With DFT (PBE), we obtain for a (001) surface slab of GeMgMn (approximately 13 Å thick, with Cd on the outermost Mg sites) a highest spin moment of any atom of 2.150 μB.
With PBE+rVV10L, we obtain for the (100) Al$_5$Ga surface [C2/m] (t$_{film}$ = 18.1 Å) a work function of 4.28 eV.